Simulation summary

Within HISS, one added water molecule (whole or as two hydroxyls) in amorphous InGaZnO4 (cooled at 270 K/ps) (remark: a learned potential made the glass; not checked against measurements, and a related check on crystals missed) is found to have a standard deviation over sites beside voids of the energy as two hydroxyls less that as the whole molecule of 0.51 eV.

one added water molecule (whole or as two hydroxyls) in amorphous In-Zn oxide (In:Zn = 5:1) was studied in HSE06 (remark: a learned potential made the glass; not checked against measurements, and a related check on crystals missed), where its standard deviation over sites beside voids of the energy as two hydroxyls less that as the whole molecule equals 0.38 eV.

a single water molecule incorporated molecularly or as two hydroxyl groups in amorphous indium gallium zinc oxide (In:Ga:Zn = 10:1:1) was studied in r²SCAN (remark: a learned potential made the glass; not checked against measurements, and a related check on crystals missed), where its standard deviation over sites beside voids of the energy as two hydroxyls less that as the whole molecule equals 0.36 eV.

Within r²SCAN, a single water molecule incorporated molecularly or as two hydroxyl groups in amorphous indium gallium zinc oxide (In:Ga:Zn = 5:1:6) (remark: a learned potential made the glass; not checked against measurements, and a related check on crystals missed) is found to have a standard deviation over sites beside voids of the energy as two hydroxyls less that as the whole molecule of 0.37 eV.